When CdZn₂O₃ (Cc) is calculated with r²SCAN, the average high-frequency dielectric constant ε∞ is 5.57.
When Co₃(BO₃)(PO₄) (cobalt borate phosphate) (Cm) is calculated with r2SCAN+U, the B–O nearest-neighbor distance is 1.37 Å, the P–O nearest-neighbor distance is 1.54 Å and the Co–O nearest-neighbor distance is 2.01 Å.